Formula  Case  Theory  Remark  Result
4H-carborundum  N-Cl pair (N_C–Cl_C), 4H polytype, charge -1, spin 1/2, on the hexagonal site of C and the hexagonal site of C, about C1 symmetry, nucleus: Si with 4 C at 1.88 to 1.89 Å, 2.68 Å from the atom with the most spin  HSE06 hybrid DFT  rough, as it's sensitive to the k-mesh; the isotropic part lacks core polarization  ²⁹Si A-tensor principal component of least magnitude -28.3 MHz; ²⁹Si principal hyperfine coupling constant (intermediate in magnitude) -28.4 MHz; ²⁹Si A-tensor eigenvalue of greatest magnitude -32.7 MHz
clean Ru(0001) surface  band of the bend of CH bonded to two C and Ru (the 3rd highest in wavenumber of 7 such; 2 modes per cell) at the reacting site after the step RuCp2 → Ru(C5H5)* + C5H5*, cell covering 1.0 square nanometres  rev-vdW-DF2  not checked against measurements; the product may have lower forms  infrared band strength per cell for out-of-plane polarisation 0.0 km/mol
Ta at the Σ3 (111)[1-10] STGB in bcc W  occupying W lattice sites, 5.75 solutes per nm²  LAK + Landauer transport  the same calculation in r2SCAN missed its lab check on pure metals' clean boundaries; the functionals differ widely on the added resistance; may not be converged  excess specific resistance relative to the clean boundary 0.050 fΩ m²; ASR (area-specific resistance) 1.73 fΩ m²; average reflection probability R 56.1 %; specific Landauer conductance (per unit area) 0.3241 ×10¹⁵ S/m²
the reaction CH3OH* + I* → CH3O* + HI* on Mo(321) precovered with 5.4 I per nm²  1.11 nm² cell  harmonic transition-state theory on rev-vdW-DF2  this method missed its lab check on clean surfaces' barriers  log10(kf/s⁻¹) at 200 °C, per site at unit coverages 8.3; log10(kf/s⁻¹) at 300 °C, per site at unit coverages 9.1; log10(kf/s⁻¹) at 400 °C, per site at unit coverages 9.7; log10 kb (s⁻¹ per site, unit coverages) at 300 °C 9.4